Simulation summary

Q: What does r2SCAN+rVV10 give for CdSrCsBr5 (No. 15)?
A: The mean atomic volume is 39.5 Å^3/atom.